1. Al4In2P2As3Sb (space group Cm): SCAN (remark: doubtful: it includes the strain energy of another functional's geometry) ΔE_mix vs. Cm In6P2As3Sb and Cm Al6P2As3Sb 10.92 meV per atom